Computed values

Crystal	System	Functional	sum of C atomic spin populations [electrons]	sum of Si atomic spin populations [electrons]
4H-SiC	C vacancy, 4H, C(k) site, q = -1, S = 1/2, approx. Cs symmetry	r²SCAN on HSE06 geometries	0.29	0.71